one-shot HSE06 on r²SCAN+rVV10 orbitals and geometries run on free-standing rutile (P42/mnm) TiO2(101) slab with 6 cation layers, (2×1) cell, 5 HF(ads)/50 Å² on each side (remark: not checked against measurements; some molecules are loosely bound and turn easily; sensitive to the arrangement of H; one-shot gaps come out too wide in this compound; the k-mesh can miss a band edge) finished: electron affinity averaged over both surfaces = 4.40 eV, calculated bandgap energy (counting any surface states) = 4.0 eV
HSE06 on r²SCAN+rVV10 geometries run on a free-standing (010) film of 6 cation layers cut from monoclinic (P21/c) ZrO2, with 1 HF taken up on each face per 27 Å² cell (remark: not checked against measurements; sensitive to the arrangement of H; the k-mesh can miss a band edge) finished: EA (bulk band edge, mean of both faces) = 3.37 eV
HSE06 on r²SCAN+rVV10 geometries run on a free-standing (001) film of 2 cation layers cut from monoclinic (P21/c) HfO2, with 2 × (O replaced by 2 F) on each face per 26 Å² cell (remark: not checked against measurements; the k-mesh can miss a band edge) finished: EA (bulk band edge, mean of both faces) = 4.85 eV
r²SCAN+rVV10 run on wurtzite ZnO (11-20) slab model (space group P63mc, 10 cation layers, no substrate), biaxial strain ε = -2%, bare surfaces (remark: not checked against measurements; the k-mesh can miss a band edge) finished: EA (bulk band edge, mean of both faces) = 4.97 eV
one-shot HSE06 on r²SCAN+rVV10 orbitals and geometries run on a free-standing (011) film of 8 cation layers cut from polar orthorhombic (Pca21) Hf0.5Zr0.5O2, polar axis c, Hf and Zr in alternate planes, with 4 H2O taken up on each face and 1 × (H⁺ taken off on the positive face and H⁺ added on the negative face) per 37 Å² cell (remark: not checked against measurements; some molecules are loosely bound and turn easily; sensitive to the arrangement of H; the k-mesh can miss a band edge) finished: χ (bulk CBM, P⁺ surface) = 2.06 eV, depth of the bulk conduction band minimum below the vacuum level of the negative polar face = 0.80 eV
one-shot HSE06 on r²SCAN+rVV10 orbitals and geometries run on free-standing (100) film of 3 cation layers cut from body-centred tetragonal (P42/mnm) AlN, bare slab, Miller indices for a 5.3 × 5.3 × 3.1 Å cell (remark: not checked against measurements; the k-mesh can miss a band edge) finished: EA (bulk band edge, mean of both faces) = 1.47 eV
r²SCAN+rVV10 run on wurtzite GaN (10-10) slab model (space group P63mc, 6 cation layers, no substrate), (2×1) cell, 2 HCl(ads)/33 Å² on each side (remark: not checked against measurements; sensitive to the arrangement of H; the k-mesh can miss a band edge) finished: EA (bulk band edge, mean of both faces) = 5.37 eV
r²SCAN+rVV10 run on isolated MgO(100) slab of 8 cation planes built from the B1 (Fm-3m) phase, 1 added O per 35 Å² on each face, bound as peroxide, 2×2 supercell (remark: not checked against measurements; the k-mesh can miss a band edge) finished: EA (bulk band edge, mean of both faces) = 0.72 eV